{"formula": "reaction Ru(EtCp)(dmpd)* + O* → Ru(CH3C(CH2)CC(CH2)CH3)(EtCp)* + OH* on Ru(10-11)", "case": "dmpd: 2,4-dimethylpentadienyl", "xc": "optB88-vdW//rev-vdW-DF2", "remark": "this method puts whole depositions too far uphill", "reaction energy (each species adsorbed separately) [eV]": -2.32}
{"formula": "bare Mo(110)", "case": "reaction BuCN → C5H8N* + H* (by C-H scission; BuCN = pentanenitrile), 1.12 nm² cell", "xc": "r²SCAN+rVV10", "remark": "not checked against measurements", "reaction energy (from the separated reactants to the adsorbed products, with the surface annealed) [eV]": -3.98}